Calculated properties

crystal; space group; case; method; remark; result
InIrZrMg; F-43m, No. 216; -; r2SCAN; -; conduction-band effective mass 1.06 m_0
Cu₂MgGeSe₃Te; Cm, No. 8; -; PBEsol; -; heat of formation -0.40 eV atom⁻¹
GaV₂C MAX phase; -; uniaxial strain ∥ [11-20]: +2.4%; PET-OMat-S (machine-learned potential); without LO-TO splitting; highest optical phonon frequency at Γ 680 cm⁻¹
InCd₂N; R-3m, No. 166; -; PBEsol; -; bulk modulus K 66 GPa
Cu₂LaGeSi; I4mm, No. 107; -; SevenNet-l3i5 (machine-learned potential); without LO-TO splitting; highest optical phonon frequency at Γ 295 cm⁻¹
K4H2ClBr; P2/m; -; r2SCAN; -; volume 28.5 Å³/atom
V3Mo5; P4/mmm; at 16 GPa; PBEsol; -; calculated band gap E_g 0.00 eV
PbN₃Cl; P2₁/m, No. 11; -; SevenNet-l3i5 (machine-learned potential); doubtful: it relaxed to a cell whose proportions differ from the given one's by over 8%; heat of formation -0.12 eV atom⁻¹